First-principles data

4H-SiC, boron replacing carbon neighboring phosphorus replacing carbon, 4H polytype, charge +1, spin 1/2, on the quasi-cubic site of C and the quasi-cubic site of C, about C1 symmetry, nucleus: Si with 2 C at 1.84 to 1.85 Å, 1 B at 1.93 Å and 1 P at 2.17 Å, 1.93 Å from the atom with the most spin; PBEsol on HSE06 geometries; integrated spin magnetization in the atom's Voronoi volume 0.036 electrons